With vdW-DF-cx, we obtain for the (001) surface of Hf6MnZn5 (Immm) (6.8 Å film) a N(E) within ~0.2 eV of EF of 1.177 states/eV per atom. Calculations on the (100) facet of YGa4 intermetallic (Imma) (film 8.8 angstroms in thickness) with hybrid DFT (HSE06) (remark: doubtful) yield a N(E) within ~0.2 eV of EF of 0.313 states/eV per atom. With N12, we obtain for the (110) facet of Hf5C4N (I4/m) (film 10.3 angstroms in thickness) a N(E) within ~0.2 eV of EF of 0.157 states/eV per atom. Calculations on the (010) surface of La3Al3Si (Imm2) (4.4 Å film) with hybrid DFT (HSE06) yield a N(E) within ~0.2 eV of EF of 0.575 states/eV per atom. Calculations on the (11-20) facet of Ta4Mo3 intermetallic (R3m) (film 9.1 angstroms in thickness) with DFT (r2SCAN) yield a N(E) within ~0.2 eV of EF of 0.830 states/eV per atom. Calculations on the (110) facet of Ti5WCo4 intermetallic (P4/mmm) (film 4.3 angstroms in thickness) with hybrid DFT (HSE06) (remark: doubtful) yield a N(E) within ~0.2 eV of EF of 0.564 states/eV per atom. Calculations on HfPdCuGa intermetallic (F-43m) with DFT (r2SCAN) yield a N(E) within ~0.2 eV of EF of 0.335 states/eV per atom and a mean Fermi velocity ⟨vF⟩ of 5.478 10⁵ m/s. With DFT (LDA), we obtain for the (11-20) facet of TiMoC (titanium molybdenum carbide) (R3m) (film 7.5 angstroms in thickness) (remark: doubtful: the cells may differ in a second way, such as a distortion that only some of them made, so their differences needn't come from the stated change) a N(E) within ~0.2 eV of EF of 0.859 states/eV per atom.